Computed values

crystal  symmetry  case  method  remark  result
reaction RuCp2* → Ru(Cp)* + (Cp)* on Ru(0001) precovered with 5.0 O per nm²  -  simulation cell of 1.59 nm² in the surface plane  rev-vdW-DF2  this method missed its lab check on clean surfaces' barriers; DFT didn't follow the whole path; the clean surface's value is doubtful  ΔΔE_TS (covered − clean, each vs. gas phase) 0.26 eV
Cr(CO)6 on a (2×2)-O overlayer at fcc hollows on Ir(111), θ_O = 1/4 ML  -  molecular adsorbate, areal density 0.98 nm⁻²  vdW-DF2  not checked against measurements; at best metastable, as a reacted form is lower in r2SCAN+rVV10  adsorption energy, negative when adsorption is favourable -0.51 eV
amorphous W2C with one added Au atom  -  initially placed in the largest voids and relaxed, averaged over sites  PBEsol on r²SCAN geometries  the same calculation in r2SCAN missed its lab check; a learned potential made the glass; the glass settled further at some sites; single hops understate the barrier to diffusion  minimum single-hop barrier 2.19 eV; solution energy at the transition state of the lowest-barrier hop (bulk Au reference) 4.13 eV
Si(001)-(2×1) with all other surface sites capped by H  -  reaction BCl3(g) → BCl2* + Cl* (dissociative adsorption) at the two atoms of one dimer (bare Si and bare Si), 2.36 nm² slab cell  RPBE//r²SCAN+rVV10  not checked against measurements  energy of reaction, from isolated reactants to product -1.64 eV
HfO2 in the tetragonal P42/nmc phase  -  on a (111) polar-phase template at -3% epitaxial strain, each phase in its own minimum-energy orientation  r²SCAN+rVV10  the tetragonal cell is distorted, and is tetragonal only on average  average Born effective charge of Hf 5.00 e; average Born effective charge of O -2.50 e
amorphous Al2O3 with 7.2 OH/nm²  -  reaction Mo(CO)6 → Mo(CO)5* + CO at a full inhibitor layer of trichloro(propyl)silane (bound by Si(nPr)Cl3 + H* → SiC3H7Cl2* + HCl; 2.7 per nm²), lateral cell area: 1.11 nm²  r²SCAN+rVV10  one patch of a glass that a learned potential made; the slab has a lower form  interatomic distance between the reacting molybdenum and oxygen atoms at the transition state 2.74 Å; interatomic distance between the reacting molybdenum and carbon atoms at the transition state 2.83 Å
rutile GeO2  -  Ru interstitial defect, dopant-favourable growth limit, μ_Ru − μ_Ru(elemental) = 0 eV  r²SCAN with HSE06 band edges  a lower state may be missing; not checked against measurements  formation energy at the VBM for charge state +2 0.60 eV; defect formation energy with EF halfway between the VBM and CBM 4.35 eV
the gas-phase dissociative ionization e⁻ + VO(OH)3 → V(OH)3⁺ + O + 2 e⁻  -  -  PBE0-D3(BJ)//ωB97X-D3(BJ)  not checked against measurements  thermochemical threshold Eth(0 K) 13.42 eV
tetragonal (P42/nmc) Hf0.5Zr0.5O2 with Al on 6.25% of the cation sites and W on 3.12% of the cation sites  -  stress-free, one quasi-random Zr15Hf14Al2WO64 cell  r²SCAN+rVV10  the tetragonal cell is distorted, and is tetragonal only on average; the cell is held, and may deform if free  average Born effective charge of Al 3.25 e; average Born effective charge of Hf 5.26 e; average Born effective charge of Zr 5.34 e; average Born effective charge of W 6.87 e; average Born effective charge of O -2.61 e
SiFI_ads → SiF_ads + I_ads on silicon-terminated TaSi2(10-12)  -  -  harmonic transition-state theory on rev-vdW-DF2  this method missed its lab check on barriers  log10(k1/s⁻¹), forward step, T = 200 °C 11.7; log10(k1/s⁻¹), forward step, T = 300 °C 11.9; log10(k1/s⁻¹), forward step, T = 400 °C 12.0
the second transition state in the aqueous cleavage of the Si-N bond of Si(NH2)2F-NHSiH3 (a cluster model of silicon nitride) by water  -  2 further explicit waters, in pure water, associative path; at this point: 3 H transfers  ωB97M-V/SMD//B3LYP-D4  -  Si–N(leaving group) Wiberg bond index 0.72; IAO partial charge of the central Si 1.79 e; intrinsic atomic orbital (IAO) charge of the departing nitrogen -1.19 e
IrAl  Pm-3m  free-standing 0.45 nm thick (100) film, 3 atomic layers, both faces Al-terminated  PBEsol on rescaled r²SCAN geometries  -  density of states at the Fermi level 0.664 states/(eV atom)
nitrided SiO2 on (001) silicon  -  Si atom (bonded to 4 Si at 2.35 to 2.36 Å; 8.7 Å into the Si from the interface) in a stack  PBEsol ΔSCF on HSE06 geometries  atoms' shifts narrowly missed their lab check; one small model of the interface; the frozen core made Si's shifts 12% too large in test molecules  Si 2p binding energy shift relative to the average inside the Si layer 0.00 eV; initial-state ΔBE(Si 2p) vs. mean line in the Si interior 0.00 eV; final-state contribution to the Si 2p core-level shift relative to the mean line inside the silicon 0.00 eV
an isolated pair of neutral Mn atoms  -  lowest electronic state found, head-on collision, by centre-of-mass energy  scalar-relativistic r²SCAN  not checked against measurements  r_min(E = 1000 eV) 0.510 Å; r_min(E = 3000 eV) 0.3501 Å
H-covered diamond(100) at 19.8 H atoms/nm², starting from the clean (2×1) symmetric-dimer surface  -  removal of one surface atom as CH2(g), lateral cell area of 1.01 nm²  HSE06//r²SCAN+rVV10  not checked against measurements; a rebuilt layer, which a real surface needn't reach; an upper bound; r2SCAN+rVV10's magnetism here may be an artefact  energy cost of removal at the easiest site found, with any ligands abstracted from the surface 6.20 eV
β-Si3N4(0001) with 6.0 NH2 and 6.0 NH per nm²  -  reaction N-SiH2Cl* + NH2 → N-SiHCl* + NH3 (hydrogen abstraction by a radical; following N-H* + SiH2Cl2 → N-SiH2Cl* + HCl; the grafted Si is bonded to one NH of the surface), 1.50 nm² cell  r²SCAN+rVV10  no other adsorption site was searched  zero-point vibrational energy (ZPVE) correction to the adsorption energy prior to reaction 0.05 eV
one Al atom on free-standing pristine monolayer 1H-MoS2  -  -  HSE06+rVV10 on r²SCAN+rVV10 geometries  not checked against measurements  permeation barrier across the sheet, referenced to the landing site 3.06 eV
amorphous InGaZnO_x (In/Ga/Zn molar ratio 4/2/3)  -  O atom (bonded to 3 In and 1 Ga; 2.73 Å from the defect) at an O vacancy (charge +2; the missing O was bonded to 2 In and 2 Zn; nearest metals In at 2.2 Å, Zn at 2.3 Å, Zn at 2.4 Å, In at 2.5 Å and In at 3.4 Å)  r²SCAN  not checked against measurements; a learned potential made the glass; without the cell's charged background, about 0.2 eV higher per unit of positive charge; with the core hole its sign may differ  ΔEB(O 1s, initial state) with respect to the pristine-film O average 0.29 eV; defect-induced initial-state shift in the O 1s binding energy of the same atom 0.44 eV
GaAs (F-43m) with N on 1.56% of the As sites (3.4×10²⁰ cm⁻³)  -  periodic array of neutral dopants, at the undoped r2SCAN lattice, no spin-orbit coupling  r²SCAN  not checked against measurements  doping-induced energy shift of the bottom level of the split CB edge manifold -0.424 eV; unfolding weight of the lowest-energy CBM sublevel 51 %; energy of the second-lowest split conduction-band-edge level in the doped crystal relative to the undoped edge 0.234 eV; CB-edge spectral weight in the 2nd-lowest split level 42 %
aqueous equilibrium [Mg(H2O)6]²⁺ + C2H4O7P2⁴⁻ ⇌ [Mg(C2H4O7P2)(H2O)4]²⁻ + 2 H2O  -  ligand, in any protonation state: 1-hydroxyethane-1,1-diphosphonate  r²SCAN-D4/SMD//B3LYP-D4 with no outer waters  the same calculation in ωB97M-V/SMD missed its lab check; the method's mean absolute error on like measurements is 8.8 log units  decadic logarithm of the complexation constant at 25 °C 26.5
gas-phase reaction Ru(CO)3 → Ru(CO)2 + CO  -  -  a collision-limit estimate on ωB97M(2)//PBE0-D3(BJ)  not checked against measurements; a ground state's spin is unsure  upper-bound log10 k(p→∞) at 200 °C, with k in s⁻¹ -0.4; upper-bound log10 k(p→∞) at 300 °C, with k in s⁻¹ 2.7; upper-bound log10 k(p→∞) at 400 °C, with k in s⁻¹ 4.9
two-atom system of uncharged Ne and Cr in free space  -  lowest state found, E(AB) − E(A) − E(B)  scalar-relativistic MP2  not checked against measurements  V(r = 1.5 Å) 5.502 eV; V(r = 1.6 Å) 3.690 eV; V(r = 1.8 Å) 1.690 eV; V(r = 2 Å) 0.857 eV; V(r = 2.2 Å) 0.478 eV; V(r = 2.4 Å) 0.283 eV
amorphous In-Ga-Zn oxide (In:Ga:Zn = 5:1:6)  -  Ga atom (with a share of the trapped electrons; neighbours O at 1.85, 1.87 and 1.93 Å; nearest metal In at 2.70 Å; 1.64 Å from the defect) at an O vacancy (charge 0; the missing O was bonded to 2 In, 1 Ga and 1 Zn; nearest metals Ga at 1.6 Å, In at 1.8 Å, Zn at 2.3 Å, In at 2.7 Å and In at 3.5 Å)  HSE06 on r²SCAN geometries  such values missed their lab check; a learned potential made the glass; the sign means little, as η is near 1  gallium-71 quadrupolar coupling C_Q 15.0 MHz; quadrupole asymmetry parameter η 0.91
4H-SiC  P63mc  B on the C site, 4H polytype, charge +1, spin 1, on the quasi-cubic site of C, about Cs symmetry, nucleus: B with 4 Si at 1.93 to 2.01 Å, part of the defect and with the most spin  HSE06  the ground state is unsure; in a test radical the isotropic part was over 25% off the all-electron value  isotropic ¹¹B hyperfine coupling constant 5.36 MHz; axial part b of the boron-11 hyperfine tensor (where A∥ = a + 2b) -10.6 MHz
amorphous InGaZnO_x (In/Ga/Zn molar ratio 1/1/4)  -  48 Zn atoms, no defects, quench #3  r²SCAN with semicore states  such values missed their lab check; a learned potential made the glass  mean absolute ⁶⁷Zn NQCC (C_Q) over all Zn nuclei 18.8 MHz; ⟨abs(C_Q)⟩ of ⁶⁷Zn over the 40 sites with 4 Zn–O bonds each 19.1 MHz; ⟨abs(C_Q)⟩ of ⁶⁷Zn over the 7 sites with 5 Zn–O bonds each 17.7 MHz
gas-phase ion-pair formation e⁻ + GaH3(thf) → GaH3⁻ + THF⁺ + e⁻  -  thf: tetrahydrofuran  CCSD(T)//ωB97X-D3(BJ)  not checked against measurements  thermochemical threshold Eth(0 K) 9.87 eV
aqueous half-reaction [Cu(C6H5N3)(H2O)5]²⁺ + e⁻ ⇌ [Cu(C6H5N3)(H2O)2]⁺ + 3 H2O  -  ligand, in any protonation state: benzotriazole  PBE0-D3(BJ)/SMD//B3LYP-D4 with no outer waters and a literature proton hydration energy  the same calculation in ωB97M-V/SMD missed its lab check; the method's mean absolute error on like measurements is 0.38 V; a structure keeps a stray imaginary mode  standard electrode potential relative to the standard hydrogen electrode (SHE) 0.73 V
HfCuSiAs  P4/nmm  r2SCAN structure  HSE06 + Boltzmann transport with a constant mean free path  the same calculation in r2SCAN missed its lab check; so anisotropic that a polycrystal's value can lie far from the mean  effective carrier density derived from the magnitude of the averaged Hall coefficient at 295 K 0.905 ×10²² cm⁻³; μH(295 K) per nm of mean free path 2.24 cm2/V·s
gas-phase reaction SiH3I → SiH2 + HI  -  -  ωB97M-V//PBE0-D3(BJ)  -  enthalpy change of the reaction at 298 K 296.2 kJ/mol; reaction Gibbs free energy at 298 K and 1 bar 254 kJ/mol; reaction Gibbs free energy at 500 K and 1 bar 224 kJ/mol; reaction Gibbs free energy at 700 K and 1 bar 196 kJ/mol
gaseous Fe(CO)4(PH3)⁻  -  doublet, in loosely held pieces, anion of: tetracarbonyl(phosphine)iron  ωB97X-D3(BJ)  -  distance between the closest pair of iron and carbon atoms 1.774 Å; Fe–P distance 4.407 Å
clean (110) facet of rutile-structured TiO2  -  top Ti atom (originally bonded to 5 O) carrying 2 CH3COO (the surface has 2 H on its O atoms), lateral cell area of 1.15 nm²  r²SCAN+rVV10  a state may be metastable; sensitive to the slab's thickness  Bader atomic charge of Ti 2.35 e; sum of the Bader charges of the ligands -1.25 e; outward shift of the Ti atom 0.75 Å; shortest bond distance from the Ti atom to the surface 1.92 Å; Nb(Ti–surface), remaining 4
aqueous oxidation of the Ge-Ge bond of Ge(GeH3)(SiH3)(OH)-GeH3 (a cluster model of SiGe) by peracetic acid  -  oxidation in a single elementary step, 1 molar etchant, 3 more waters included explicitly  ωB97M-V/C-PCM//B3LYP-D4  this method missed its lab check  relative Gibbs energy of the pre-reactive complex (25 °C, separated reactants as zero) 28.7 kJ/mol; G(product complex) − G(separated reactants) at 25 °C -348.5 kJ/mol